Simulation summary

According to LDA, Sn2PbSi3Ge6 in Cm has a near-Fermi-level density of states (DOS, window half-width ≈ 0.4 eV) of 0.055 states/eV per atom and a mixing energy relative to SnSiGe2 and PbSiGe2 in the Cm structure of 1.744 meV/atom.
At the HSE06@PBE level, a (010)-oriented surface of HfZrO4 in P21/m (slab thickness = 7.2 Å) shows a CBM depth below vacuum of 1.64 eV.
At the TPSS level, Al3InSb3N in R3m shows a near-Fermi-level density of states (DOS, window half-width ≈ 0.4 eV) of 0.331 states/eV per atom and a mixing energy relative to In4Sb3N and Al4Sb3N in the P-43m structure of -12.50 meV/atom.
According to MACE-MPA-0 (machine-learned potential), the V_Hf (q = 0) defect in HfSnO4 in F-43m (24-atom host supercell, chemical potentials taken from the elemental phases) has a defect formation energy of 17.19 eV.
According to PBEsol, a (11-20) slab of RbSrCO3F (~8 Å thick) has a CBM depth below vacuum of 1.69 eV.
At the PBE level, WMoSi4 in Cmme shows a near-Fermi-level density of states (DOS, window half-width ≈ 0.4 eV) of 0.129 states/eV per atom.
According to HSE06, Sr2CoMnO5 in P4/mmm has a net magnetization of 0.67 Bohr magnetons per atom.
At the PBEsol level, Li3Cd in Fm-3m shows a volume per atom of 17.7 Å³/atom.
At the PBEsol level, N substituting for O (4-fold site) in Mn2V2O7 in C2/m (1 in 21) shows a lattice constant a of 6.218 angstrom, a unit-cell parameter b of 8.568 angstrom, a c-axis lattice parameter of 4.998 angstrom, a mean shortest interatomic distance from the doping site of 1.817 angstrom and an atomic volume change ΔΩ/Ω_0 of -1.350 %.
According to PW91, a (001)-oriented surface of fcc Pb (slab thickness = 7.4 Å) (remark: doubtful) has a near-Fermi-level density of states (DOS, window half-width ≈ 0.2 eV) of 0.814 states/eV per atom.
At the PBEsol level, LaPt5 in P6/mmm shows a near-Fermi-level density of states (DOS, window half-width ≈ 0.4 eV) of 0.661 states/eV per atom.
According to PBE, a neutral Ru vacancy (site 1 of 5) in Ru5Pt3 in Pmm2 (32-atom cell) has a mean radial shift ⟨Δr⟩ of the defect's first neighbours (negative if inward) of -0.014 angstrom and a maximum atomic displacement in the host lattice of 0.060 angstrom.